With DFT (PBEsol), we obtain for MgY2ZrN4 [I-42m] a θD from elastic constants of 377.8 K.
Calculations on TaNi [P4/mmm] with DFT (PBEsol) yield a θD from elastic constants of 282.2 K.
With DFT (PBEsol), we obtain for CaLaAgCu [F-43m] a θD from elastic constants of 223.2 K.
Calculations on Mg2BeZn3Te6 [P3m1] with DFT (PBEsol) yield a θD from elastic constants of 214.3 K.
Calculations on Ag4Ti2SeSTe4 [Cm] with DFT (PBEsol) yield a θD from elastic constants of 129.5 K.
With DFT (PBEsol), we obtain for NaCa2PO [P4/mmm] a θD from elastic constants of 537.9 K.
Calculations on Sn3Si2 [R3m] with GFN1-xTB (tight binding) yield a θD from elastic constants of 227.7 K.
Calculations on LaPd2Pt2Ag [Imm2] with r2SCAN meta-GGA yield a θD from elastic constants of 258.4 K.
Calculations on AgAl2O3Cl [Cm] with DFT (PBEsol) yield a θD from elastic constants of 296.2 K.
Calculations on TaHfWMo [P4mm] with DFT (PBEsol) yield a θD from elastic constants of 239.0 K.
Calculations on CaPbCdO2Cl2 [Cm] with DFT (PBEsol) yield a θD from elastic constants of 215.6 K.
With r2SCAN meta-GGA, we obtain for BaMg2As2 [Fddd] a θD from elastic constants of 258.6 K.
With DFT (PBEsol), we obtain for Sr2Sb2O5 [C2/m] a θD from elastic constants of 244.5 K.
With HSE06 hybrid DFT, we obtain for Rb2KNbO4 [I-42m] a θD from elastic constants of 202.4 K.
With BEEF-vdW, we obtain for Cs2GeCl5I [I4mm] a θD from elastic constants of 123.1 K.
With PET-MAD-S 1.6 (machine-learned potential), we obtain for CaMgS2 [P4/mmm] a θD from elastic constants of 508.4 K.